TiCrN2 (space group P-6m2) was studied in GGA-PBEsol, where its density of states within about 0.2 eV of the Fermi energy equals 0.499 states/eV per atom and its average vF equals 2.442 10⁵ m/s.
tetragonal NiCoSi₂ (space group P4/mmm) was studied in DFT-LDA, where its cell volume per atom equals 10.4 A^3/atom.
rhombohedral BiSbSe₃ (space group R3m) was studied in PET-MAD-S 1.6+D3(BJ) (machine-learned potential), where its formation energy equals -0.37 eV atom⁻¹.
Within PET-OMAD-S (machine-learned potential), rhombohedral magnesium tin nitride (MgSnN₂) (space group R3m) (remark: without LO-TO splitting) is found to have a maximum zone-center phonon frequency (no LO-TO splitting) of 660 cm-1.
Within PET-OMAD-S (machine-learned potential), MgZnO2 (space group P-6m2) (+1.6% uniaxial strain along [0001], other dimensions held) (remark: without LO-TO splitting) is found to have a maximum zone-center phonon frequency (no LO-TO splitting) of 506 cm-1.
cubic Ni₄NaSb₁₂ (space group Im3̄) was studied in r²SCAN, where its cell volume per atom equals 23.2 A^3/atom.
Within GGA-PBEsol, hexagonal FeTa₃S₆ (space group P6₃22) (under uniaxial strain of -1.5% in the [0001] direction, other dimensions fixed) is found to have a density of states within about 0.4 eV of the Fermi energy of 0.360 states/eV per atom, a spin polarization P close to the Fermi level of 2.05 %, a largest on-site spin moment of 0.291 μ_B, an E_strained − E_unstrained of 2.496 meV/atom and an axial stress under uniaxial loading (tensile positive) of -3.233 GPa.
ZnTaSb2 (space group R3m) was studied in GGA-PBE, where its density of states within about 0.2 eV of the Fermi energy equals 0.813 states/eV per atom and its average vF equals 2.109 10⁵ m/s.
tetragonal Ni₂NBr (space group P4̄m2) was studied in r²SCAN, where its density of states within about 0.2 eV of the Fermi energy equals 0.695 states/eV per atom.
In experiments on unstrained InP (cubic (-43m), F-43m), the band gap is 1.35 eV. Within PBE0, zinc-blende indium phosphide (under uniaxial strain of -1.5% in the [110] direction, other dimensions fixed) is found to have a calculated energy gap of 2.03 eV.
orthorhombic ZnMg₅O₆ (space group Cmmm) (under 5 GPa) was studied in r²SCAN, where its cell volume per atom equals 9.1 A^3/atom.
tetragonal AgYOS (space group I4̄m2) was studied in GGA-PBE, where its lattice parameter a equals 5.222 Å, its lattice parameter c equals 10.76 Å, its ρ_calc equals 5.541 g cm⁻³, its nearest-neighbor distance averaged over all atoms equals 2.490 Å, its shortest S–neighbor distance in the first coordination shell equals 2.611 Å and its maximum distance from S to its first-shell neighbors equals 2.716 Å.